Crystal, System, Theory, Shortest Sn-Rh distance from the solute [Å], Bader charge of the Sn solute [e], Voronoi volume of the Sn solute [Å³]
Sn-doped Σ3 (112)[1-10] symmetric tilt grain boundary of fcc Rh, "most stable site, one solute atom per 0.71 nm²", r2SCAN meta-GGA, 2.65, 0.86, 15.9